Task: estimate the r²SCAN result for Ba3Sr3Pb2SiGe3 (C2).
Answer: average of the 2 shortest interatomic distances from the Si site 2.582 Å